AM05 predicts that orthorhombic Lu2InN3 (space group Immm) has a mean electron effective mass of 0.36 electron masses.